DFT results

RhTeS<sub>2</sub> in R-3m was studied in DFT (r2SCAN), where its abs. cross section per particle volume (small sphere in water, 400–700 nm) equals 16 μm²/μm³ and its abs. cross section per particle volume (small sphere in water, 700–1350 nm) equals 6.4 μm²/μm³.